DFT results

At the r2SCAN level, a Zn atom (bonded to 4 O at 1.96 to 2.05 Å) in amorphous Ga-Zn mixed oxide with a molar Ga-to-Zn ratio of 2:1 (melt-quench model no. 4, without defects) (remark: such values missed their lab check; a learned potential made the glass; the sign means little, as η is near 1) shows a ⁶⁷Zn quadrupole coupling C_Q (eQV_zz/h) of -17.1 MHz and an electric field gradient asymmetry parameter of 0.98. At the HSE06 on r2SCAN+rVV10 geometries level, rock salt-type GaN:Be,Si (25% Be, 25% Si, relative to all cations) (zero pressure, one Ga₂₄Be₁₂Si₁₂N₄₈ SQS) (remark: the same calculation in r2SCAN+rVV10 missed its lab check) shows a relative energy with respect to the wurtzite phase of 870.1 meV per formula unit. According to PBEsol on HSE06 geometries, Y-site Fe (Fe_Y) in cubic Y₂O₃ (charge -1, spin 2, on the Y site with 6 O at a mean 2.28 Å, about Ci symmetry) has a N↑ − N↓ summed over all Fe atoms of 3.64 electrons, a N↑ − N↓ summed over all O atoms of 0.34 electrons and a N↑ − N↓ summed over all Y atoms of 0.02 electrons. According to r2SCAN+rVV10//rev-vdW-DF2, the reaction HfHCpCl* → HfCpCl* + H* on Hf/N-terminated HfN(100) (remark: the same calculation in rev-vdW-DF2 missed its lab check) has a forward barrier E_a,fwd, referenced to the adsorbed reactant of 0.98 eV. According to r2SCAN+rVV10, a Pca2_1 HfO₂ (111) slab in vacuum (2 cation layers) (c-axis polarization, substitution of 2 F for one O on both sides of the slab (4 per side, cell area 45 Å²)) (remark: not checked against measurements; it may have no barrier to the lower form; only metastable) has a vacuum-level shift on going from the negatively to the positively polarised face of -0.41 eV and a change in ionization potential relative to the bare film (from the bulk VBM, averaged over both surfaces) of 2.70 eV. At the r2SCAN molecular dynamics level, one impact of a neutral 25 eV Ar atom on β-Si3N4(0001) with 6.0 NH2 and 6.0 NH per nm², after adding 5.3 HCl per nm² (incident along the normal, on a line that passes 1.56 Å from Cl 2.5 Å above the top and 0.60 Å from H 0.7 Å above the top, slab at 0 K, depths below the host's highest atom, negative above it) (remark: one trajectory, not a mean) shows an instantaneous projectile kinetic energy (t = 39 fs) of 17.95 eV, an instantaneous projectile kinetic energy (t = 46 fs) of 15.89 eV, an instantaneous projectile kinetic energy (t = 71 fs) of 5.43 eV, an instantaneous projectile kinetic energy (t = 72.4 fs) of 4.58 eV, an instantaneous projectile kinetic energy (t = 206.8 fs) of 0.87 eV and an instantaneous projectile kinetic energy (t = 329 fs) of 1.35 eV. At the harmonic transition-state theory on r2SCAN+rVV10//rev-vdW-DF2 level, the reaction Ru(PhEt)(chd)* → Ru(chd)* + PhEt* on Ru(0001) precovered with 7.5 O per nm² (1.59 nm² cell, PhEt: ethylbenzene, chd: 1,3-cyclohexadiene) (remark: the same calculation in rev-vdW-DF2 missed its lab check on clean surfaces' barriers; may be too fast, as any rise to the separated fragments isn't counted) shows a log10 of the rate constant of the forward reaction in s⁻¹ at 200 °C of -5.4, a log10 of the rate constant of the forward reaction in s⁻¹ at 300 °C of -1.9 and a log10 of the rate constant of the forward reaction in s⁻¹ at 400 °C of 0.5. At the HSE06 level, Li on Al's site next to Ti on Al's site in wurtzite AlN in P63mc (charge -2, spin 1/2, about Cs symmetry, nucleus: N with 3 Al at 1.86 to 1.87 Å and 1 Ti at 2.16 Å, 2.16 Å from the atom with the most spin) shows a ¹⁴N principal hyperfine coupling constant (smallest in magnitude) of -0.99 MHz, a nitrogen-14 hyperfine interaction tensor eigenvalue with the middle absolute value of -4.03 MHz, a ¹⁴N hyperfine A-tensor eigenvalue with the largest absolute value of -4.09 MHz and a core-polarization contribution to the ¹⁴N isotropic hyperfine coupling constant of -0.21 MHz.